formula & case & functional & remark & core-level Ga 2p binding-energy shift (relative to its element's mean in the defect-free film) [eV] \\
\hline
reduced-density amorphous InGaZnO$_{4}$ (ρ = 5.24 g cm⁻³) & Ga atom (with a share of the trapped electrons; neighbours O at 1.88, 1.91 and 1.93 Å; nearest metal Ga at 2.67 Å; 1.6 Å from the defect) at an O vacancy (charge 0; the missing O was bonded to 2 Ga and 1 Zn; nearest metals Ga at 1.6 Å, Ga at 1.7 Å, Zn at 2.6 Å, Ga at 3.3 Å and Zn at 3.5 Å) & r²SCAN ΔSCF & not checked against measurements; a learned potential made the glass & -0.02 \\